{"formula": "La3Ga5O12", "sg": "Ia-3d", "xc": "HSE06", "calculated minimum direct band gap [eV]": 4.77, "calculated band gap in the presence of spin-orbit coupling [eV]": 4.77}
{"formula": "RbSrTaS4", "sg": "P21/m, No. 11", "xc": "HSE06", "calculated minimum direct band gap [eV]": 3.47, "calculated band gap in the presence of spin-orbit coupling [eV]": 3.46, "calculated Eg^dir (with SOC) [eV]": 3.47}